DFT results

r2SCAN+D3(BJ) predicts that a nanosheet of LiOH (P4/nmm) (thickness 1 layer) has an electron affinity χ of 0.72 eV.